DFT results

We ran DFT (r2SCAN) on volume diffusion of Cu in fcc Ir (remark: this method missed its lab check) and found that its migration barrier of the Cu_Ir–V_Ir complex is 2.36 eV.